First-principles data

At the r²SCAN level, Ca5Zn4 (space group P2_1/c) shows a mean Bader charge on calcium atoms of 1.29 e and a mean Bader charge on zinc atoms of -1.62 e.
According to r²SCAN, Pd5Ga2Ge (space group Pbam) has a mean Bader charge on palladium atoms of -0.35 e, a mean Bader charge on gallium atoms of 0.62 e and a mean Bader charge on germanium atoms of 0.50 e.
According to r2SCAN+rVV10, C24H28EuLiN8S4 (space group C2) has a mean Bader charge on lithium atoms of 0.92 e, a mean Bader charge on europium atoms of 1.90 e, a mean Bader charge on carbon atoms of 0.31 e, a mean Bader charge on nitrogen atoms of -1.33 e, a mean Bader charge on hydrogen atoms of 0.05 e and a mean Bader charge on sulfur atoms of -0.24 e.
At the r2SCAN+rVV10 level, Rb2BaSn2Te4 (space group C2/m) shows a mean Bader charge on rubidium atoms of 0.79 e, a mean Bader charge on barium atoms of 1.38 e, a mean Bader charge on tin atoms of 0.51 e and a mean Bader charge on tellurium atoms of -0.99 e.
According to r²SCAN, Gd2SnS5 (space group Pbam) has a mean Bader charge on gadolinium atoms of 1.94 e, a mean Bader charge on tin atoms of 1.70 e and a mean Bader charge on sulfur atoms of -1.12 e.
According to r2SCAN+rVV10, Zn2TeSe (space group P-4m2) has a mean Bader charge on zinc atoms of 0.71 e, a mean Bader charge on tellurium atoms of -0.60 e and a mean Bader charge on selenium atoms of -0.83 e.
According to r2SCAN+U, quadruple perovskite YCu3Fe4O12 (space group Im-3) has a mean Bader charge on yttrium atoms of 2.26 e, a mean Bader charge on copper atoms of 1.30 e, a mean Bader charge on iron atoms of 1.93 e and a mean Bader charge on oxygen atoms of -1.16 e.
According to r²SCAN, CaMg2Ir (space group Pnma) has a mean Bader charge on calcium atoms of 1.30 e, a mean Bader charge on magnesium atoms of 1.34 e and a mean Bader charge on iridium atoms of -3.97 e.
At the r2SCAN+rVV10 level, In4Se5S (space group C2/m) shows a mean Bader charge on indium atoms of 1.26 e, a mean Bader charge on selenium atoms of -0.78 e and a mean Bader charge on sulfur atoms of -1.11 e.
According to r²SCAN, La2Ni7Al3 (space group P2/m) has a mean Bader charge on lanthanum atoms of 1.39 e, a mean Bader charge on nickel atoms of -0.94 e and a mean Bader charge on aluminum atoms of 1.26 e.
At the r²SCAN level, Ta6Mo5Sb (space group Immm) shows a mean Bader charge on tantalum atoms of 0.61 e, a mean Bader charge on molybdenum atoms of -0.54 e and a mean Bader charge on antimony atoms of -0.96 e.
At the r2SCAN+rVV10 level, Sr2CaMgSe4 (space group P2/m) shows a mean Bader charge on strontium atoms of 1.49 e, a mean Bader charge on calcium atoms of 1.49 e, a mean Bader charge on magnesium atoms of 1.69 e and a mean Bader charge on selenium atoms of -1.54 e.
At the r2SCAN+rVV10 level, Nb3SCl7 (space group P3m1) shows a mean Bader charge on niobium atoms of 1.68 e, a mean Bader charge on sulfur atoms of -0.83 e and a mean Bader charge on chlorine atoms of -0.60 e.
At the r²SCAN level, Hf4InC2Te (space group P-6m2) shows a mean Bader charge on hafnium atoms of 1.68 e, a mean Bader charge on indium atoms of -0.95 e, a mean Bader charge on carbon atoms of -2.30 e and a mean Bader charge on tellurium atoms of -1.15 e.
At the r2SCAN+rVV10 level, C4H6Cl2CuN2O2 (space group Pc) shows a mean Bader charge on copper atoms of 1.08 e, a mean Bader charge on carbon atoms of 0.75 e, a mean Bader charge on oxygen atoms of -1.24 e, a mean Bader charge on nitrogen atoms of -1.31 e, a mean Bader charge on hydrogen atoms of 0.38 e and a mean Bader charge on chlorine atoms of -0.63 e.
At the r²SCAN level, Mg4Ag3Ga4 (space group C2/m) shows a mean Bader charge on magnesium atoms of 1.56 e, a mean Bader charge on silver atoms of -1.14 e and a mean Bader charge on gallium atoms of -0.69 e.
According to r²SCAN, Ca2Pt3Sn (space group R-3m) has a mean Bader charge on calcium atoms of 1.40 e, a mean Bader charge on platinum atoms of -1.05 e and a mean Bader charge on tin atoms of 0.36 e.
At the r²SCAN level, Ta3Nb2Al (space group Cmmm) shows a mean Bader charge on tantalum atoms of -0.05 e, a mean Bader charge on niobium atoms of 0.09 e and a mean Bader charge on aluminum atoms of -0.02 e.
At the r²SCAN level, BaMg6In2 (space group P4/mmm) shows a mean Bader charge on barium atoms of 1.20 e, a mean Bader charge on magnesium atoms of 0.52 e and a mean Bader charge on indium atoms of -2.18 e.
At the r2SCAN+rVV10 level, Zn2AlTe4 (space group P-42m) shows a mean Bader charge on zinc atoms of 0.55 e, a mean Bader charge on aluminum atoms of 1.98 e and a mean Bader charge on tellurium atoms of -0.77 e.
At the r²SCAN level, K3Cu8Te2S4 (space group C2/m) shows a mean Bader charge on potassium atoms of 0.81 e, a mean Bader charge on copper atoms of 0.34 e, a mean Bader charge on tellurium atoms of -0.57 e and a mean Bader charge on sulfur atoms of -1.00 e.
At the r²SCAN level, Ca2Pd5In (space group I4/mmm) shows a mean Bader charge on calcium atoms of 1.32 e, a mean Bader charge on palladium atoms of -0.58 e and a mean Bader charge on indium atoms of 0.26 e.
At the r²SCAN level, LaSiF7 (space group P2_1/m) shows a mean Bader charge on lanthanum atoms of 2.46 e, a mean Bader charge on silicon atoms of 3.43 e and a mean Bader charge on fluorine atoms of -0.84 e.
According to r²SCAN, Hf2Rh4Pd2B (space group I4/mmm) has a mean Bader charge on hafnium atoms of 1.84 e, a mean Bader charge on rhodium atoms of -0.68 e, a mean Bader charge on palladium atoms of -0.60 e and a mean Bader charge on boron atoms of 0.24 e.